DFT results

The band of the bend of OH bonded to Al (mixed with the motion of the slab's own bonds; the lower in wavenumber of 2 such; one mode per cell) at the reacting site before the step Al-O-H* + Hf(NMe2)4 → Al-O-Hf(NMe2)3* + HNMe2 (earlier: AlMe3 monomer binds at O-H and loses Me as CH4, then H2O replaces the grafted group's Me with OH, releasing CH4 (twice)) on OH-terminated α-cristobalite SiO2(101) with 4.9 single Si-OH groups per nm² (1.6 nm² supercell) was studied in r²SCAN+rVV10 (remark: less sure, as it couples to atoms that were held), where its share of the named motion in the band equals 17 %.

Within r²SCAN+rVV10, the band of the symmetric Si-N stretch of N bonded to Hf and two Si (one mode per cell) at the reacting site after the step N-HfCl(NH2)2* + NH3 → N-Hf(NH2)3* + HCl (earlier: HfCl4 binds at N-H and loses Cl as HCl, then NH3 replaces the grafted group's Cl with NH2, releasing HCl (twice)) on (0001)-oriented β-Si3N4 with 6.0 NH2 and 6.0 NH surface species per nm² (1.5 nm² supercell) (remark: the product may have lower forms; less sure, as it couples to atoms that were held) is found to have a share of the named motion in the band of 28 %.

The band of the skeletal bend at C bonded to O and W (mixed with the skeletal bend at W bonded to four C and four Ru; the higher in wavenumber of 2 such; 2 modes per cell) at the reacting site after the step W(CO)5* → W(CO)4* + CO* (earlier: W(CO)6 dissociates at its bond to CO) on clean Ru(0001) surface (1.0 nm² supercell) was studied in r²SCAN+rVV10 (remark: the product may have lower forms), where its share of the named motion in the band equals 36 %.